{"formula": "m-phase HfO₂(001) on an amorphous SiO₂ layer", "case": "Hf atom (bonded to 5 O at 1.90 to 2.19 Å; 2.1 Å from the defect's centre; 1.7 Å into the monoclinic HfO2 from the interface) at an O vacancy (charge 0; 3.5 Å into the monoclinic HfO2 from the interface) in a stack", "xc": "PBEsol ΔSCF on HSE06 geometries", "remark": "atoms' shifts narrowly missed their lab check; one small model of the interface; the frozen core made Hf's shifts 21% too large in test molecules", "Hf 4f core-level shift relative to the same atom in the defect-free structure [eV]": -0.65, "contribution of initial-state effects to the hafnium 4f XPS shift compared with the same atom without the defect [eV]": -0.25, "Hf 4f ΔBE, final-state part (with defect minus without, same atom) [eV]": -0.40}
{"formula": "BAs (F-43m) at 3.12% Ge occupancy of the B site (1.1×10²¹ Ge atoms per cm³)", "case": "periodic array of neutral dopants, at the undoped r2SCAN lattice, no spin-orbit coupling", "xc": "LAK on r²SCAN geometries", "remark": "not checked against measurements", "Fermi level referenced to the CBM in the charged, jellium-compensated undoped cell with as many conduction electrons [eV]": 0.292}
{"formula": "adsorbed Al monomer on Ta(110) stretched biaxially by 1.5%", "xc": "transition-state theory on RPBE with r²SCAN+rVV10's prefactor", "remark": "not checked against measurements", "hopping rate per path in the easiest direction at 25 °C [s⁻¹]": 210000, "hopping rate per path in the easiest direction at 100 °C [s⁻¹]": 6.5e+06, "hopping rate per path in the easiest direction at 250 °C [s⁻¹]": 3.2e+08, "hopping rate per path in the easiest direction at 400 °C [s⁻¹]": 2.8e+09}
{"formula": "β-Si3N4", "sg": "P63/m", "case": "Si on N's site next to interstitial H, on the N site with 3 Si neighbours at a mean 1.74 Å, net spin 1 μB at charge -1 and 0 μB at charge -2, in a metastable form at charge -2", "xc": "DD-r²SCAN", "remark": "one charge is never the lowest (negative U); the pair isn't bound at some charges; such values missed their lab check", "relaxation energy in charge state -1, from the equilibrium geometry of charge state -2 [eV]": 1.09, "HR factor, q = -1, starting at the q = -2 geometry": 28, "effective phonon energy at charge -1, -1/-2 configuration coordinate [meV]": 34, "relaxation energy in charge state -2, from the equilibrium geometry of charge state -1 [eV]": 1.09, "HR factor, q = -2, starting at the q = -1 geometry": 27, "effective phonon energy at charge -2, -1/-2 configuration coordinate [meV]": 35}
{"formula": "F transport along the Σ9 (114) symmetric [1-10]-tilt grain boundary in face-centered cubic Ir", "xc": "RPBE", "remark": "the same calculation in r2SCAN missed its lab check", "Arrhenius activation energy for diffusion along [1-10], including any point-defect formation term [eV]": 0.96, "Arrhenius activation energy for diffusion along [22-1], including any point-defect formation term [eV]": 3.31, "activation energy in the easiest direction minus the bulk value [eV]": -1.84, "effective boundary activation energy with segregation, Qgb + E_seg, minus the bulk activation energy (lowest-Q direction) [eV]": -3.39}
{"formula": "NaTaO₃ crystallized in a perovskite lattice", "case": "(111) film at -2% biaxial strain, space group P21/c, pseudocubic axes a ≤ b ≤ c, single domain at 0 K and fixed strain", "xc": "PBEsol", "remark": "the same calculation in r2SCAN+rVV10 missed its lab check; the soft mode is very sensitive to the pseudopotentials", "lowest eigenvalue of ε(0)": 90.2, "principal static dielectric constant ε2 (ε1 ≤ ε2 ≤ ε3)": 96.1, "maximum static dielectric eigenvalue ε_max": 149}
{"formula": "ordered Hf₀.₅Zr₀.₅O₂", "sg": "Pc, No. 7", "case": "(Sr_Hf–W_Hf) defect complex, polar orthorhombic phase, Hf and Zr in alternate (001) planes, charge +1, spin 1/2, about C1 symmetry, nucleus: Zr with 7 O at 2.03 to 2.29 Å, 4.02 Å from the atom with the most spin", "xc": "PBEsol on HSE06 geometries", "remark": "this charge is never the stable one", "e²qQ/h (⁹¹Zr) [MHz]": 21.8, "spin density integrated over the atom's Voronoi cell [electrons]": 0.010}
{"formula": "the reaction Al(CH3CH(CH2)CH3)2(Cp)* → Al(CH3CH(CH2)CH3)(Cp)* + CH3CH(CH2)CH3* on Al/Cu-terminated θ-CuAl2(101)", "xc": "RPBE//rev-vdW-DF2", "remark": "the reactant is unbound in this method, so this means little", "activation energy from the adsorbed reactant [eV]": 0.56}